We ran rev-vdW-DF2 on an ordered monolayer of the carboxylic acid C19H38O2 (R-COOH → RCOO* + ½ H2, R = octadecyl) on adsorbate-free NiAl(110) (areal density 3.46 nm⁻², 2-molecule supercell) (remark: this kind of calculation missed its lab check; such changes were mostly too negative) and found that its change in work function after coating (Δφ) is -1.58 eV.
We ran rev-vdW-DF2 on an ordered monolayer of the thiol C12H26S (R-SH → RS* + ½ H2, R = dodecyl) on bare (110)-oriented copper surface (areal density 4.46 nm⁻², 2-molecule supercell) (remark: this kind of calculation missed its lab check; without the metal adatoms that real thiolates bind; such changes were mostly too negative; a thicker slab binds a little more weakly) and found that its change in work function after coating (Δφ) is -0.73 eV.
When an ordered monolayer of the thiol C12H10S (R-SH → RS* + H*, R = biphenyl-4-yl, H* on a surface anion) on adsorbate-free GaN(10-10) (areal density 2.43 nm⁻², 2-molecule supercell) is calculated with rev-vdW-DF2 (remark: this kind of calculation missed its lab check; such changes were mostly too negative), the Φ_coated − Φ_uncoated (step in E_vac at zero band bending) is -0.77 eV.